First-principles data

According to rev-vdW-DF2, the reaction MoCl5* + Al* → MoCl4* + AlCl* on Mo(321) precovered with 5.4 Al per nm² (surface cell area 1.11 nm²) has a transition-state Mo–Cl bond length for the bond being broken of 3.26 Å, a dTS(Cl-Al), forming bond of 2.40 Å, an abs(ν_imag) at the TS, rigid slab of 44 cm⁻¹, a Q_ads^TS (Bader, net) of -1.78 e and a ZPE difference between transition state and initial state of -0.02 eV.